First-principles data

Sr2CaCoS6 (space group P21/c) (on the lattice of Sr2CaIrS6) was studied in r²SCAN+rVV10, where its theoretical band-gap energy equals 0.3 eV. trigonal AgCo₃Ir₂ (space group P3m1, No. 156) was studied in optB88-vdW, where its theoretical band-gap energy equals 0.0 eV. Within vdW-DF-cx, hexagonal Ir₂BC (space group P6̄m2, No. 187) is found to have a theoretical band-gap energy of 0.0 eV. monoclinic Ga₄Au₂Sc₃ (space group C2/m, No. 12) was studied in r²SCAN, where its theoretical band-gap energy equals 0.0 eV. Within AM05, Ge5Si2 (space group R3m) (at 1.5 GPa) is found to have a theoretical band-gap energy of 0.5 eV. Within MN12-SX, tetragonal C₂HgN₂ (space group I4̄2d, No. 122) (external pressure of 2 GPa) is found to have a theoretical band-gap energy of 6.2 eV. Within HSE, tetragonal ordered Cs₀.₂₅K₀.₂₅Na₀.₅CdP (space group I4mm, No. 107) is found to have a theoretical band-gap energy of 0.8 eV. tetragonal Fe₂ZrSr₃O₉ (space group P4/mmm, No. 123) was studied in HSE, where its theoretical band-gap energy equals 0.0 eV.